First-principles data

According to DFT-r2SCAN, Nb diffusion along the Σ7 (321)[-111] symmetric tilt grain boundary in bcc Mo (remark: this method missed its lab check) has a migration barrier of the pair of substitutional Nb and a vacancy on Mo sites (along [-111]) of 1.91 eV, a migration barrier of the pair of substitutional Nb and a vacancy on Mo sites (along [1-45]) of 2.28 eV and a migration barrier of the Nb interstitial or interstitialcy (along [-111]) of 1.45 eV. At the HSE06+D3(BJ)//r2SCAN+rVV10 level, a 4-atom Re cluster on α-cristobalite SiO2(101) at 4.9 F nm⁻² (lowest form found, unreacted with the surface) (remark: the same calculation in r2SCAN+rVV10 missed its lab check; rests on an intact structure that is metastable against reacting with the surface) shows a binding energy per atom against isolated adatoms (positive if bound) of 2.31 eV, a binding energy per atom against free atoms (positive if bound) of 2.65 eV and an energy to split into adsorbed clusters of 2 and 2 atoms of 5.01 eV. According to harmonic transition-state theory on optB88-vdW//rev-vdW-DF2, AlI2(ads) → AlI(ads) + I(ads) on Al-terminated Ni2Al3(10-11) (remark: the same calculation in rev-vdW-DF2 missed its lab check on barriers) has a log10 of the forward rate constant in s⁻¹ (200 °C) of 10.5, a log10 of the forward rate constant in s⁻¹ (300 °C) of 10.8, a log10 of the forward rate constant in s⁻¹ (400 °C) of 11.0 and a log10 of the backward rate constant in s⁻¹ (300 °C, per site at unit coverages) of 6.3. According to PBEsol on rescaled r2SCAN geometries, the bound F–vacancy pair, with the vacancy on the N site, in Ta4N3 in I4/mmm (the lowest of the inequivalent N sites, F next to 5 Ta and 4 N) (remark: not checked against measurements; includes the vacancy's move to another kind of site) has a binding energy of interstitial F to the vacancy (positive if they attract, without zero-point energy) of 0.83 eV and a binding energy of interstitial F to the vacancy (positive if they attract, with zero-point energy from r2SCAN) of 0.82 eV. At the r2SCAN+rVV10//rev-vdW-DF2 level, the reaction Ni(CH2CHCH2)2(g) + 2 SiH2I2(g) → NiSi(s) + SiI4(g) + 2 C2H4(g) + C2H2(g) + 2 H2(g) (remark: this method missed its lab check, putting depositions too far uphill) shows an electronic reaction energy of 0.98 eV, a reaction free energy with each gas at 1 bar (200 °C) of -1.02 eV, a reaction free energy with each gas at 1 bar (300 °C) of -1.39 eV and a reaction free energy with each gas at 1 bar (400 °C) of -1.77 eV. At the DFT-PBEsol level, the band of the Mo-O stretch of O bonded to Mo and Ru (one mode per cell) at the reacting site after the step MoO2Cl* → MoO2* + Cl* (earlier: MoO2Cl2 dissociates at its bond to Cl) on bare Ru(0001) surface (1.0 nm² cell) (remark: not checked against measurements; the product may have lower forms) shows an infrared intensity (per cell, field normal to the surface) of 0.1 km/mol. According to DFT-r2SCAN, decohesion at a (100) layer of scandium atoms substituting for copper in copper (Cu) in Fm-3m (3.92 Sc per nm² or 1 per 4 primitive cells of the plane, neutral cell, cut between atomic planes 1.79 Å apart, with Sc on the relaxed surface after cleaving) has a Bader charge of Sc of 1.50 e, a shortest Sc-Cu distance of 2.583 Å and a height of Sc above the outermost host atom of 0.49 Å. At the DFT-PBEsol level, diffusion of bromine in bulk rhodium (remark: the same calculation in r2SCAN missed its lab check) shows a migration barrier of the pair of substitutional Br and a vacancy on Rh sites of 2.26 eV.